Simulation summary

We ran rev-vdW-DF2 on the reaction SiH4* → SiH3* + H* on Mo(110) precovered with 3.6 Br per nm² (1.12 nm² cell) (remark: this method missed its lab check on clean surfaces' barriers) and found that its apparent activation energy relative to the gas-phase reactant is -2.14 eV.
When the reaction Ru(Me-amd)2(CO)2* → Ru(Me-amd)(CO)2* + Me-amd* on Ru(0001) precovered with 10.1 H per nm² (1.59 nm² cell, Me-amd: N,N'-dimethylacetamidinate) is calculated with RPBE//rev-vdW-DF2 (remark: the search may have missed a lower arrangement of the layer; DFT didn't follow the whole path), the apparent activation energy relative to the gas-phase reactant is 0.75 eV.